At the r²SCAN+rVV10 level, the reaction Se-Se + H2 → Se-H + H-Se of one molecule with one Se-Se bond in amorphous phase of GeSe2 (at one 2.31 Å bond picked for a low transition state and for a low product, with the attacked Se bonded to 1 Se and 1 Ge, and the leaving Se to 1 Se and 1 Ge at an angle of 100° to the bond) (remark: this method missed its lab check on reaction energies; a learned potential made the glass) shows a free energy of reaction (each gas at 1 bar, 25 °C) of 0.09 eV, a free energy of reaction (each gas at 1 bar, 400 °C) of 0.51 eV and a free energy of reaction (each gas at 1 bar, 900 °C) of 1.07 eV.
According to r²SCAN+rVV10, the reaction Te-O + NH3 → Te-NH2 + H-O of one molecule with one Te-O bond in amorphous phase of TeO2 (at one 1.84 Å bond picked for a low transition state, with the attacked Te bonded to 4 O, and the leaving O to 1 Te) (remark: this method missed its lab check on reaction energies; a learned potential made the glass; the attacked bond doesn't fully break) has a free energy of reaction (each gas at 1 bar, 25 °C) of 1.00 eV, a free energy of reaction (each gas at 1 bar, 400 °C) of 1.64 eV and a free energy of reaction (each gas at 1 bar, 900 °C) of 2.44 eV.
At the r²SCAN+rVV10 level, the reaction Ga-O + NH3 → Ga-NH2 + H-O of one molecule with one Ga-O bond in amorphous phase of InGaZnO4 (attack at Ga with 4 O nearest neighbors, breaking a typical 1.84 Å bond to O, which has 2 Ga and 1 Zn neighbors and bond angles of 111° and 113° with that bond) (remark: this method missed its lab check on reaction energies; a learned potential made the glass; other bonds change too; the search is unsure in glasses with a metal; the attacked bond doesn't fully break) shows a free energy of reaction (each gas at 1 bar, 25 °C) of 2.39 eV, a free energy of reaction (each gas at 1 bar, 400 °C) of 3.05 eV and a free energy of reaction (each gas at 1 bar, 900 °C) of 3.88 eV.